Calculated properties

When AlN (space group P6₃/mmc) (starting from the P63/mmc structure) is calculated with RPBE, the energy relative to wurtzite is 719.5 meV atom⁻¹.